## tetragonal Ba-Cu-Ga compound BaCu3Ga4 [P4/mmm, no. 123], neutral Cu vacancy defect (VCu) (5-fold site), 32-atom host supercell
PBE results
average outward breathing displacement of the defect's nearest neighbours: 0.140 Å
maximum displacement of a host atom from its unrelaxed position: 0.568 Å

## CdZn3O4 [Cm], neutral O vacancy (site 8 of 8), 32-atom cell
PBE results
average outward breathing displacement of the defect's nearest neighbours: -0.157 Å
maximum displacement of a host atom from its unrelaxed position: 0.504 Å

## MgCu2-type ZrV2, neutral vanadium vacancy defect (Va_V), 24-atom host supercell
r2SCAN results
remark: doubtful
average outward breathing displacement of the defect's nearest neighbours: -0.105 Å

## tetragonal TiTaNbC3 (titanium tantalum niobium carbide) [I4mm, no. 107], neutral C vacancy defect (VC) (next to 1 Nb, 1 Ta and 4 Ti), 30-atom host supercell
r2SCAN results
average outward breathing displacement of the defect's nearest neighbours: 0.127 Å
maximum displacement of a host atom from its unrelaxed position: 0.161 Å

## monoclinic Ge1 S1 Se1 Sn1 [Pm, no. 6], neutral S vacancy defect (VS) (next to 2 Ge and 1 Sn), 32-atom host supercell
r2SCAN+rVV10 results
average outward breathing displacement of the defect's nearest neighbours: -0.050 Å
maximum displacement of a host atom from its unrelaxed position: 0.748 Å

## monoclinic YSc4In2N7 (yttrium scandium indium nitride) [Cm, no. 8], neutral Y on the Sc site (YSc) (site 4 of 4), 28-atom host supercell
PBEsol results
average outward breathing displacement of the defect's nearest neighbours: 0.067 Å
maximum displacement of a host atom from its unrelaxed position: 0.079 Å

## rhombohedral CdZnSn2O6 (cadmium zinc tin oxide) [R3, no. 146], neutral O vacancy defect (VO) (4-fold site), 40-atom host supercell
PBEsol results
average outward breathing displacement of the defect's nearest neighbours: -0.055 Å
maximum displacement of a host atom from its unrelaxed position: 0.275 Å

## tetragonal K3TaNb2O9 (potassium tantalum niobium oxide) [P4mm, no. 99], neutral O vacancy defect (VO) (site 5 of 6), 30-atom host supercell
PBE results
average outward breathing displacement of the defect's nearest neighbours: 0.073 Å
maximum displacement of a host atom from its unrelaxed position: 0.119 Å

## trigonal ordered InSe0.5S0.5 [P-3m1, no. 164], neutral S vacancy defect (VS), -1.5% biaxial strain in the (0001) plane, 32-atom supercell
PBE+D3(BJ) results
average outward breathing displacement of the defect's nearest neighbours: -0.252 Å
maximum displacement of a host atom from its unrelaxed position: 0.253 Å

## rhombohedral LiCu3O2 (lithium copper oxide) [R-3m, no. 166], neutral Li vacancy defect (VLi), 24-atom host supercell
PBEsol results
average outward breathing displacement of the defect's nearest neighbours: -0.113 Å
maximum displacement of a host atom from its unrelaxed position: 0.113 Å

## BiSb5Se3Te6 [P1], neutral Bi-on-Te antisite (site 3 of 6), 30-atom cell
PBE+D3(BJ) results
average outward breathing displacement of the defect's nearest neighbours: -0.118 Å
maximum displacement of a host atom from its unrelaxed position: 0.150 Å

## rhombohedral S3 Sb2 [R-3m, no. 166], neutral S vacancy defect (VS) (3-fold site), 35-atom host supercell
PBE+D3(BJ) results
average outward breathing displacement of the defect's nearest neighbours: -0.128 Å
maximum displacement of a host atom from its unrelaxed position: 0.149 Å

## rhombohedral BiInO3 (bismuth indium oxide) [R32, no. 155], neutral In vacancy defect (VIn), 30-atom host supercell
PBEsol results
average outward breathing displacement of the defect's nearest neighbours: 0.327 Å
maximum displacement of a host atom from its unrelaxed position: 0.453 Å

## rhombohedral LaNi2Si (lanthanum nickel silicide) [R-3m, no. 166], neutral Si vacancy defect (VSi), 32-atom host supercell
r2SCAN results
average outward breathing displacement of the defect's nearest neighbours: -0.035 Å
maximum displacement of a host atom from its unrelaxed position: 0.040 Å

## trigonal Al3 N1 P2 [P3m1, no. 156], neutral Al vacancy defect (VAl) (next to 3 N and 1 P), 24-atom host supercell
PBEsol results
average outward breathing displacement of the defect's nearest neighbours: 0.236 Å
maximum displacement of a host atom from its unrelaxed position: 0.419 Å

## BeZn3S3Se [R3m], neutral Zn-on-Be antisite, 32-atom cell
PBEsol results
average outward breathing displacement of the defect's nearest neighbours: 0.134 Å
maximum displacement of a host atom from its unrelaxed position: 0.158 Å

## wurtzite GeC, neutral C vacancy defect (VC), 48-atom host supercell
PBE results
average outward breathing displacement of the defect's nearest neighbours: -0.046 Å
maximum displacement of a host atom from its unrelaxed position: 0.062 Å

## tetragonal As1 Na2 P1 Re2 [P4mm, no. 99], neutral Re vacancy defect (VRe), +3% biaxial strain in the (001) plane, 24-atom supercell
PBE results
average outward breathing displacement of the defect's nearest neighbours: -0.006 Å
maximum displacement of a host atom from its unrelaxed position: 0.192 Å

## orthorhombic MgCdZn4O6 (magnesium cadmium zinc oxide) [Pmm2, no. 25], neutral O vacancy defect (VO) (next to 1 Cd and 3 Zn), 24-atom host supercell
PBEsol results
average outward breathing displacement of the defect's nearest neighbours: -0.174 Å
maximum displacement of a host atom from its unrelaxed position: 0.439 Å

## hexagonal SnMoS4 (tin molybdenum sulfide) [P-6m2, no. 187], neutral Mo vacancy defect (VMo), +2.4% biaxial strain in the (0001) plane, 24-atom supercell
rev-vdW-DF2 results
average outward breathing displacement of the defect's nearest neighbours: 0.152 Å
maximum displacement of a host atom from its unrelaxed position: 0.171 Å

## rhombohedral As1 In2 N1 [R3m, no. 160], neutral In vacancy defect (VIn) (3-fold site), -2% biaxial strain in the (0001) plane of the ordered structure, 28-atom supercell
PBE results
average outward breathing displacement of the defect's nearest neighbours: 0.422 Å
maximum displacement of a host atom from its unrelaxed position: 0.427 Å

## rhombohedral As1 B2 Sb1 [R3m, no. 160], neutral Sb vacancy defect (VSb), 28-atom host supercell
PBEsol results
average outward breathing displacement of the defect's nearest neighbours: -0.090 Å
maximum displacement of a host atom from its unrelaxed position: 0.204 Å

## WMo3Se8 [P-6m2], neutral Se vacancy (site 1 of 4), 36-atom cell
PBE+D3(BJ) results
average outward breathing displacement of the defect's nearest neighbours: -0.078 Å
maximum displacement of a host atom from its unrelaxed position: 0.088 Å

## orthorhombic MnZnF4 (manganese zinc fluoride) [Cmmm, no. 65], neutral F vacancy defect (VF) (next to 2 Mn and 1 Zn), 24-atom host supercell
PBE results
average outward breathing displacement of the defect's nearest neighbours: -0.386 Å
maximum displacement of a host atom from its unrelaxed position: 0.866 Å